r²SCAN+U predicts that trigonal CoPtF6 in P-31c (for T = 300 K) has a phonon frequency at which cumulative κ_lat reaches 50% of the total of 55 cm⁻¹ and a phonon frequency at which cumulative κ_lat reaches 90% of the total of 155 cm⁻¹. r²SCAN+rVV10 gives NaMn(SCN)3·3H2O in P-3 (remark: without LO-TO splitting) an ω_max(Γ) of 3699 cm⁻¹.